Computed values

a free-standing (001) film of 6 cation layers cut from monoclinic (P21/c) ZrO2 (2×1 cell, bare, doped with 1 N for O and 1 F for O per 54 Å² cell, dopants in the second cation layer) was studied in r2SCAN+rVV10 (remark: not checked against measurements; the k-mesh can miss a band edge), where its E$_{vac}$ − E$_{VBM}$ at the surface closest to the dopants equals 7.82 eV, its ionisation energy of the far face equals 7.83 eV, its depth of the conduction band minimum below the vacuum level of the face near the dopants equals 3.87 eV, its electron affinity E$_{ea}$ of the film face away from the dopants equals 3.88 eV and its theoretical band gap E$_{g}$ (counting any surface states) equals 3.95 eV. Within HSE, Mg on Zn's site next to interstitial F in InGaZnO4 (P2/m) (with its cations ordered, net spin 1 μB at charge 0 and 0 μB at charge -1) (remark: the same atoms are lower as another defect; from an extrapolated curve; such barriers missed their lab check, and real ones can be far lower) is found to have a nonradiative electron capture barrier in the Marcus approximation, charge state 0 before capture of 0.07 eV, a classical activation energy for hole capture at charge -1, from the CC diagram of 0.01 eV and a Marcus hole-capture barrier, q = -1 of 0.05 eV. The tungsten-vacancy pair (W$_{In}$–V$_{In}$) in cubic In$_{2}$O$_{3}$ (charge +1, spin 1/2, on the In site with 6 O at a mean 2.18 Å and the In site with 6 O at a mean 2.19 Å, about C1 symmetry, nucleus: W with 6 O at 1.78 to 2.15 Å, part of the defect, 5.44 Å from the atom with the most spin) was studied in HSE (remark: transition-metal guests' couplings missed their lab check; this charge is never the stable one; the PAW potential made test molecules' isotropic parts too large; the isotropic part lacks core polarization; in a test radical the isotropic part was over 25% off the all-electron value), where its isotropic hyperfine parameter a for ¹⁸³W equals -0.01 MHz. Rhenium incorporated on the gallium sublattice (Re$_{Ga}$) in monoclinic Ga$_{2}$O$_{3}$ (charge +2, spin 1, on the Ga site with 6 O at a mean 2.00 Å, about C1 symmetry, nucleus: Ga with 6 O at 1.90 to 2.12 Å, 3.13 Å from the atom with the most spin) was studied in PBEsol on HSE06 geometries (remark: the isotropic part lacks core polarization), where its gallium-69 contact hyperfine constant equals 102 MHz and its Ga-69 dipolar hyperfine constant A$_{dip}$ (A∥ = A$_{iso}$ + 2A_dip) equals 2.56 MHz. The recoil ejection of TiCl from the surface of (100) surface of TiN, initially bare, with 1.4 chlorine atoms added per square nanometer (kick along the outward normal to the group TiCl as a whole, which has 5 Ti-N bonds to the surface and whose Ti lies 2.35 Å below the highest atom, 0.71 nm² cell at 0 K, one trajectory after a recoil of 8.739 eV) was studied in r2SCAN molecular dynamics, where its atomic-sphere magnetic moment of the TiCl group at t = 153.86 fs equals 2.06 μ_B and its atomic-sphere magnetic moment of the TiCl group at t = 201.58 fs equals 2.00 μ_B. Within a mean-field microkinetic model on RPBE//rev-vdW-DF2 (worse than guessing on published processes), thermal atomic layer deposition of Ir on Ir(100) from Ir(CH$_{2}$CHCH$_{2}$)$_{3}$ and NH$_{3}$, with Ir(CH$_{2}$CHCH$_{2}$)$_{3}$ dosed first (doses: 10 Pa for 2 s then 100 Pa for 10 s, with 5 s purges) (remark: this model missed its lab check; the model has no sink for the precursor's carbon, so any that stays limits growth; saturation is unsure, as dense layers rebuild the surface; no growth of Ir; that may be false, as this functional puts deposition too far uphill) is found to have a net Ir loading per cycle at T = 100 °C of 0.00 atoms/nm², a net Ir loading per cycle at T = 200 °C of 0.00 atoms/nm², a net Ir loading per cycle at T = 300 °C of 0.00 atoms/nm² and a net Ir loading per cycle at T = 400 °C of 0.0094 atoms/nm². Within ωB97M(2) with measured sublimation enthalpies, the reaction Ni(tmeda)Cl2(g) + H2O(g) → Ni(s) + tmeda(g) + 1/2 O2(g) + 2 HCl(g) (tmeda: tetramethylethylenediamine) (remark: the same calculation in ωB97M-V missed its lab check) is found to have a reaction enthalpy at 298 K of 3.91 eV. the Σ13(510)[001] symmetric tilt GB in fcc Ag was studied in PBEsol + Landauer transport (remark: the same calculation in r2SCAN missed its lab check), where its areal resistance equals 0.134 fΩ m², its average electron reflection coefficient equals 10.4 % and its Landauer–Büttiker conductance per unit area equals 0.7755 ×10¹⁵ S/m². Within r²SCAN, an O atom (bonded to 1 In, 1 Ga and 1 Zn; to 2 In, 1 Ga and 1 Zn without the defect; 2.64 Å from the defect) at an O vacancy holding two H (charge 0; as two H on metals; the missing O was bonded to 2 In and 1 Ga; nearest metals In at 1.8 Å, Ga at 2.0 Å, In at 2.9 Å, Zn at 3.1 Å and In at 3.3 Å) in non-crystalline In–Ga–Zn oxide with [In]:[Ga]:[Zn] = 3:1:1 (remark: not checked against measurements; a learned potential made the glass; includes a lasting rearrangement of the glass; with the core hole its sign may differ) is found to have an initial-state O 1s core-level binding energy shift relative to the O average in the defect-free film of 0.21 eV and an initial-state ΔBE(O 1s) vs. the same atom without the defect of -0.30 eV. Within GGA-PBEsol, an aluminum adatom on rhodium (111) is found to have a shortest interatomic distance to Rh at the top of the lowest hopping barrier of 2.34 Å, a height above the topmost atom of the clean surface at the saddle point of the lowest-barrier hop of 1.87 Å, a Bader charge at the transition state for the most favourable hop of 1.15 e and an adatom spin moment magnitude (Hirshfeld) at the lowest-barrier hopping saddle point of 0.00 μ_B. Within rev-vdW-DF2, the band of the Si-N stretch of NH2 bonded to Hf and Si (4 modes per cell) at the reacting site before the step N-HfCl(NH2)2* + NH3 → N-Hf(NH2)3* + HCl (earlier: HfCl4 binds at N-H and loses Cl as HCl, then NH3 replaces the grafted group's Cl with NH2, releasing HCl (twice)) on β-Si$_{3}$N$_{4}$(0001) with 6.0 NH$_{2}$/nm² and 6.0 NH/nm² (1.5 nm² cell) (remark: such values missed their lab check in r2SCAN+rVV10; less sure, as it couples to atoms that were held) is found to have an intensity-weighted band centre (harmonic) of 783 cm^-1. Within LAK ΔSCF on r2SCAN geometries, a Ga atom (neighbours O at 1.81, 1.83, 1.87 and 1.88 Å; nearest metal In at 2.93 Å; 3.88 Å from the defect) at interstitial H (charge +1; as a hydroxyl; nearest metals Ga at 2.3 Å, Ga at 2.6 Å, In at 2.6 Å, In at 3.0 Å and Ga at 3.0 Å) in non-crystalline In–Ga–Zn oxide with [In]:[Ga]:[Zn] = 2:3:1 (remark: not checked against measurements; a learned potential made the glass; without the cell's charged background, about 0.2 eV higher per unit of positive charge) is found to have a gallium 2p core-level binding energy minus its mean value in the film without defects of -0.05 eV.